gaseous Pd(allyl)2⁻, doublet, anion of: bis(allyl)palladium; ωB97X-D3(BJ) (remark: the ion is at best metastable); shortest Pd-C distance (center to ligand): 2.135 Å; longest Pd-C distance (center to ligand): 2.743 Å; allyl-Pd-allyl angle: 166 degrees